DFT results

fluorinated β-Ga2O3 (010) surface with an F coverage of 11.6 nm⁻², reaction Ga* + 3 F* + 3 SiI4(g) → Ga vacancy + GaI3(g) + 3 SiFI3(g) at a top Ga atom (originally bonded to 3 F and 2 O), in-plane supercell area: 1.37 nm2; rev-vdW-DF2//r2SCAN+rVV10 (remark: r2SCAN+rVV10 missed its lab check on which materials etch; the surface is metastable, as it has a lower form); overall reaction energy, normalized per atom removed 0.78 eV
(01-12) surface of InF3, reaction In* + 3 F* + CH4(g) → In vacancy + InF2(CH3)(g) + HF(g) at a top In atom (originally bonded to 6 F), in-plane supercell area: 1.17 nm2; ωB97M-V//r2SCAN+rVV10 (remark: r2SCAN+rVV10 missed its lab check on which materials etch); overall reaction energy, normalized per atom removed 5.23 eV
α-AlF3(01-12) with a single AlF3 ad-unit, reaction Al* + 3 F* + 3 HCOOH(g) → Al(HCOO)3(g) + 3 HF(g) at the added Al atom (originally bonded to 5 F), in-plane supercell area: 1.92 nm2; RPBE//r2SCAN+rVV10 (remark: r2SCAN+rVV10 missed its lab check on which materials etch); overall reaction energy, normalized per atom removed 2.19 eV
(111) surface of SrF2, reaction Sr* + 2 F* + 2 Hacac(g) → Sr vacancy + Sr(acac)2(g) + 2 HF(g) at a top Sr atom (originally bonded to 7 F), in-plane supercell area: 1.29 nm2; rev-vdW-DF2//r2SCAN+rVV10 (remark: r2SCAN+rVV10 missed its lab check on which materials etch); overall reaction energy, normalized per atom removed 5.40 eV
clean Y2O3(111) slab with the bixbyite structure, reaction Y* + 3 HCOOH(g) → Y vacancy holding 3 H + Y(HCOO)3(g) at a top Y atom (originally bonded to 5 O), in-plane supercell area: 1.94 nm2; ωB97M-V//r2SCAN+rVV10 (remark: r2SCAN+rVV10 missed its lab check on which materials etch); overall reaction energy, normalized per atom removed -0.83 eV
clean MnO(100) slab, reaction Mn* + 2 Hacac(g) → Mn vacancy holding 2 H + Mn(acac)2(g) at a top Mn atom (originally bonded to 5 O), in-plane supercell area: 1.35 nm2; rev-vdW-DF2//r2SCAN+rVV10 (remark: r2SCAN+rVV10 missed its lab check on which materials etch); overall reaction energy, normalized per atom removed -0.42 eV
YF3 (bulk) in Pnma, etch reaction YF3(s) + 3 Hhfac(g) → Y(hfac)3(g) + 3 HF(g); ωB97M-V//r2SCAN+rVV10 (remark: only r2SCAN+rVV10 has a lab check's verdict); overall reaction energy, normalized per atom removed 2.82 eV
Al2O3 (bulk) in R-3c, etch reaction 1/2 Al2O3(s) + 3 CH3COOH(g) → Al(CH3COO)3(g) + 1.5 H2O(g); ωB97M-V//r2SCAN+rVV10 (remark: only r2SCAN+rVV10 has a lab check's verdict); overall reaction energy, normalized per atom removed 0.55 eV
beta-ZrF4 (-111), reaction Zr* + 4 F* + Zn(C2H5)2(g) → Zr vacancy + ZrF3(C2H5)(g) + ZnF(C2H5)(g) at a top Zr atom (originally bonded to 6 F), in-plane supercell area: 1.80 nm2; ωB97M-V//r2SCAN+rVV10 (remark: r2SCAN+rVV10 missed its lab check on which materials etch); overall reaction energy, normalized per atom removed 3.89 eV
(100) surface of HfF4, reaction Hf* + 4 F* + CH3CN(g) → Hf vacancy + HfF4(CH3CN)(g) at a top Hf atom (originally bonded to 6 F), in-plane supercell area: 1.52 nm2; ωB97M-V//r2SCAN+rVV10 (remark: not checked against measurements); overall reaction energy, normalized per atom removed 2.85 eV
NiCl2 (bulk) in R-3m, etch reaction NiCl2(s) + 2 THF(g) → NiCl2(THF)2(g); RPBE//r2SCAN+rVV10 (remark: only r2SCAN+rVV10 has a lab check's verdict); overall reaction energy, normalized per atom removed 0.37 eV
fluorinated wurtzite ZnO(10-10), with 11.9 F per nm², reaction Zn* + 2 F* + iPrOH(g) → Zn vacancy + ZnF(OiPr)(g) + HF(g) at a top Zn atom (originally bonded to 4 F and 1 O), 1.34 nm² cell; r2SCAN+rVV10 (remark: this method missed its lab check on which materials etch; the surface is metastable, as it has a lower form); overall reaction energy, normalized per atom removed 3.03 eV
(100) surface of LiF, reaction Li* + F* + NH3(g) → Li vacancy + LiF(NH3)(g) at a top Li atom (originally bonded to 5 F), in-plane supercell area: 1.18 nm2; ωB97M-V//r2SCAN+rVV10 (remark: not checked against measurements); overall reaction energy, normalized per atom removed 3.20 eV
(10-14) surface of MgCl2, reaction Mg* + 2 Cl* + en(g) → Mg vacancy + MgCl2(en)(g) (en = ethylenediamine) at a top Mg atom (originally bonded to 5 Cl), in-plane supercell area: 1.56 nm2; rev-vdW-DF2//r2SCAN+rVV10 (remark: not checked against measurements); overall reaction energy, normalized per atom removed 0.96 eV
α-phase PdCl2(110), reaction Pd* + 2 Cl* + 2 NH3(g) → Pd vacancy + PdCl2(NH3)2(g) at a top Pd atom (originally bonded to 4 Cl), in-plane supercell area: 1.55 nm2; HSE06-D3(BJ)//r2SCAN+rVV10 (remark: not checked against measurements); overall reaction energy, normalized per atom removed 1.87 eV
sixfold-coordinated site on GaF3(01-12), reaction Ga* + 3 F* + 3 CH4(g) → Ga vacancy + Ga(CH3)3(g) + 3 HF(g) at a top Ga atom (originally bonded to 6 F), in-plane supercell area: 2.01 nm2; HSE06-D3(BJ)//r2SCAN+rVV10 (remark: r2SCAN+rVV10 missed its lab check on which materials etch); overall reaction energy, normalized per atom removed 6.80 eV
a-AlOF, reaction Al* + 3 F* + 3 CH4(g) → Al vacancy + Al(CH3)3(g) + 3 HF(g) at a top Al atom (originally bonded to 4 F and 2 O), rebuilt surface structure, A_cell = 1.39 nm²; rev-vdW-DF2//r2SCAN+rVV10 (remark: r2SCAN+rVV10 missed its lab check on which materials etch; one site of one small amorphous model); overall reaction energy, normalized per atom removed 10.40 eV
NiF2(110), reaction Ni* + 2 F* + 2 SiCl4(g) → Ni vacancy + NiCl2(g) + 2 SiFCl3(g) at a top Ni atom (originally bonded to 5 F), 1.20 nm² cell; rev-vdW-DF2//r2SCAN+rVV10 (remark: r2SCAN+rVV10 missed its lab check on which materials etch; its electronic state is in doubt); overall reaction energy, normalized per atom removed 1.98 eV
(111) surface of BaF2, reaction Ba* + 2 F* + Al(CH3)3(g) → Ba vacancy + BaF(CH3)(g) + AlF(CH3)2(g) at a top Ba atom (originally bonded to 7 F), in-plane supercell area: 1.48 nm2; rev-vdW-DF2//r2SCAN+rVV10 (remark: r2SCAN+rVV10 missed its lab check on which materials etch); overall reaction energy, normalized per atom removed 6.24 eV
ZrF4 (bulk) in C2/c, etch reaction ZrF4(s) + 2 NH3(g) → ZrF4(NH3)2(g); HSE06-D3(BJ)//r2SCAN+rVV10 (remark: only r2SCAN+rVV10 has a lab check's verdict); overall reaction energy, normalized per atom removed 0.50 eV
LaCl3 (bulk) in P63/m, etch reaction LaCl3(s) + TMEDA(g) → LaCl3(TMEDA)(g) (TMEDA = tetramethylethylenediamine); r2SCAN+rVV10; overall reaction energy, normalized per atom removed 1.27 eV
La2O3(0001) (hexagonal, bare surface), reaction La* + 3 HCOOH(g) → La vacancy holding 3 H + La(HCOO)3(g) at a top La atom (originally bonded to 6 O), in-plane supercell area: 1.20 nm2; ωB97M-V//r2SCAN+rVV10 (remark: r2SCAN+rVV10 missed its lab check on which materials etch); overall reaction energy, normalized per atom removed -1.36 eV
adsorbate-free rutile-type TiO2(110), reaction Ti* + 4 CH3OH(g) → Ti vacancy holding 4 H + Ti(OCH3)4(g) at a top Ti atom (originally bonded to 5 O), in-plane supercell area: 1.15 nm2; ωB97M-V//r2SCAN+rVV10 (remark: r2SCAN+rVV10 missed its lab check on which materials etch; sensitive to the slab's thickness); overall reaction energy, normalized per atom removed -0.91 eV
amorphous HfO2 with 6.7 F per nm², reaction Hf* + 4 F* + 4 SiI4(g) → Hf vacancy + HfI4(g) + 4 SiFI3(g) at a top Hf atom (originally bonded to 5 F and 1 O), 1.19 nm² cell; HSE06-D3(BJ)//r2SCAN+rVV10 (remark: r2SCAN+rVV10 missed its lab check on which materials etch; one patch of a glass that a learned potential made; the surface is metastable, as it has a lower form); overall reaction energy, normalized per atom removed 3.31 eV